* adsorbate-free Ta(110) surface, ordered monolayer of the phosphonic acid C7H9O3P (R-PO(OH)2 → RPO3H* + ½ H2, R = benzyl), packing density 5.21 molecules/nm², 2 per supercell: rev-vdW-DF2 (remark: this kind of calculation missed its lab check) monolayer thickness (from the uncoated surface's top atom to the molecules', not counting H) 8.4 Å
* adsorbate-free Ni(111) surface, ordered monolayer of the sulfonic acid C12H26O3S (R-SO3H → RSO3* + ½ H2, R = dodecyl), packing density 4.81 molecules/nm², 1 per supercell: rev-vdW-DF2 (remark: this kind of calculation missed its lab check) monolayer thickness (from the uncoated surface's top atom to the molecules', not counting H) 16.4 Å
* bare NiAl(110), ordered monolayer of the carboxylic acid C13H26O2 (R-COOH → RCOO* + ½ H2, R = dodecyl), 4.33 molecules per nm², 1 per cell: rev-vdW-DF2 (remark: this kind of calculation missed its lab check) monolayer thickness (from the uncoated surface's top atom to the molecules', not counting H) 14.5 Å
* adsorbate-free Cu(110) surface, ordered monolayer of the phosphonic acid C6H7O3P (R-PO(OH)2 → RPO3H* + ½ H2, R = phenyl), packing density 3.72 molecules/nm², 1 per supercell: rev-vdW-DF2 (remark: this kind of calculation missed its lab check) monolayer thickness (from the uncoated surface's top atom to the molecules', not counting H) 6.3 Å
* adsorbate-free Pt(111) surface, ordered monolayer of the alcohol C12H26O (R-OH → RO* + ½ H2, R = dodecyl), packing density 5 molecules/nm², 1 per supercell: rev-vdW-DF2 (remark: this kind of calculation missed its lab check) monolayer thickness (from the uncoated surface's top atom to the molecules', not counting H) 14.5 Å
* adsorbate-free MgO(100), ordered monolayer of C6H6O (R-OH → RO* + H*, R = phenyl, H* on a surface anion), packing density 3.79 molecules/nm², 2 per supercell: rev-vdW-DF2 (remark: this kind of calculation missed its lab check; protons moved, so the layer isn't quite the equation's product) monolayer thickness (from the uncoated surface's top atom to the molecules', not counting H) 4.9 Å
* clean rutile TiO2(110) slab, ordered monolayer of the phosphonic acid C4H11O3P (R-PO(OH)2 → RPO3H* + H*, R = butyl, H* on a surface anion), packing density 2.61 molecules/nm², 1 per supercell: rev-vdW-DF2 (remark: this kind of calculation missed its lab check; sensitive to the slab's thickness) monolayer thickness (from the uncoated surface's top atom to the molecules', not counting H) 3.2 Å
* pristine (-111) facet of monoclinic-phase ZrO2, ordered monolayer of the carboxylic acid C12H22O2 (R-COOH → RCOO* + H*, R = undec-10-enyl, H* on a surface anion), packing density 4.51 molecules/nm², 2 per supercell: rev-vdW-DF2 (remark: this kind of calculation missed its lab check) monolayer thickness (from the uncoated surface's top atom to the molecules', not counting H) 12.3 Å
* adsorbate-free GaN(10-10), ordered monolayer of the carboxylic acid C12H25NO2 (R-COOH → RCOO* + H*, R = 11-aminoundecyl, H* on a surface anion), packing density 4.06 molecules/nm², 2 per supercell: rev-vdW-DF2 (remark: this kind of calculation missed its lab check) monolayer thickness (from the uncoated surface's top atom to the molecules', not counting H) 13.6 Å
* bare tetragonal SrTiO3(001), SrO-ended, ordered monolayer of the carboxylic acid C13H26O2 (R-COOH → RCOO* + H*, R = dodecyl, H* on a surface anion), 3.3 molecules per nm², 1 per cell: rev-vdW-DF2 (remark: this kind of calculation missed its lab check) monolayer thickness (from the uncoated surface's top atom to the molecules', not counting H) 11.0 Å
* adsorbate-free Rh(111) surface, ordered monolayer of the phosphonic acid C11H23O3P (R-PO(OH)2 → RPO3H* + ½ H2, R = undec-10-enyl), packing density 4.6 molecules/nm², 2 per supercell: rev-vdW-DF2 (remark: this kind of calculation missed its lab check) monolayer thickness (from the uncoated surface's top atom to the molecules', not counting H) 15.1 Å
* 4H-SiC(0001), with one OH on each top Si atom, ordered monolayer of the silanetriol C6H8O3Si (O-H* + R-Si(OH)3 → O-Si(OH)2R* + H2O, R = phenyl), 4.88 molecules per nm², 2 per cell: rev-vdW-DF2 (remark: this kind of calculation missed its lab check; on the hexagonally stacked one of this polytype's two terraces; the silanes aren't cross-linked) monolayer thickness (from the uncoated surface's top atom to the molecules', not counting H) 6.1 Å
* adsorbate-free Ir(111) surface, ordered monolayer of the amine C12H27N (R-NH2 → RNH2*, R = dodecyl), packing density 4.49 molecules/nm², 2 per supercell: rev-vdW-DF2 (remark: this kind of calculation missed its lab check) monolayer thickness (from the uncoated surface's top atom to the molecules', not counting H) 14.3 Å
* adsorbate-free Ag(111) surface, ordered monolayer of the phosphonic acid C2H7O3P (R-PO(OH)2 → RPO3H* + ½ H2, R = ethyl), packing density 4.63 molecules/nm², 1 per supercell: rev-vdW-DF2 (remark: this kind of calculation missed its lab check) monolayer thickness (from the uncoated surface's top atom to the molecules', not counting H) 5.1 Å
* clean hexagonal La2O3(0001), ordered monolayer of the phosphonic acid C6H7O3P (R-PO(OH)2 → RPO3H* + H*, R = phenyl, H* on a surface anion), packing density 4.99 molecules/nm², 2 per supercell: rev-vdW-DF2 (remark: this kind of calculation missed its lab check; protons moved, so the layer isn't quite the equation's product; includes a rearrangement of the surface) monolayer thickness (from the uncoated surface's top atom to the molecules', not counting H) 6.9 Å
* bare ZrN(100), ordered monolayer of the amine C12H27N (R-NH2 → RNH2*, R = dodecyl), 3.18 molecules per nm², 1 per cell: rev-vdW-DF2 (remark: this kind of calculation missed its lab check) monolayer thickness (from the uncoated surface's top atom to the molecules', not counting H) 10.5 Å
* adsorbate-free RuO2(110), ordered monolayer of the carboxylic acid C7H6O2 (R-COOH → RCOO* + H*, R = phenyl, H* on a surface anion), packing density 5.1 molecules/nm², 2 per supercell: rev-vdW-DF2 (remark: this kind of calculation missed its lab check; r2SCAN+rVV10's magnetism here may be an artefact; not every molecule is bonded to the surface; protons moved, so the layer isn't quite the equation's product; without spin, though the layer may be magnetic) monolayer thickness (from the uncoated surface's top atom to the molecules', not counting H) 6.5 Å